When Ir(cyclo[C(CHCH3)CHCHCHCH])(cod) adsorbed on Al/Ir-terminated IrAl(110) (cod: 1,5-cyclooctadiene) is calculated with rev-vdW-DF2, the shortest interfacial Ir–Al bond, adsorbate Ir to surface Al is 2.46 angstrom, the d_min(Ir_ads-Ir_surf) is 2.94 angstrom, the shortest interfacial C–Ir bond, adsorbate C to surface Ir is 2.21 angstrom, the shortest interfacial C–Al bond, adsorbate C to surface Al is 2.32 angstrom, the r_max(C–C), adsorbate-internal bonds is 1.55 angstrom and the longest iridium-carbon bond length in the adsorbate is 2.31 angstrom.